When the cubic ZrN (100)/monoclinic Cu2SiSe3 (010) interface is calculated with r²SCAN+rVV10 with HSE06 band edges (remark: this method failed a lab check: a barrier's change between two metals on one substrate), the n-type barrier height is 0.80 eV and the p-type barrier height is 0.61 eV. We ran a dielectric-dependent hybrid with spin–orbit coupling on the β-Al1.5In0.5O3/β-Al0.5In0.25Ga1.25O3 heterojunction on β-Al1.5In0.5O3(−201) (remark: this method failed a lab check: barrier for holes) and found that its valence band offset ΔEv (positive if lower in β-Al0.5In0.25Ga1.25O3) is -0.208 eV.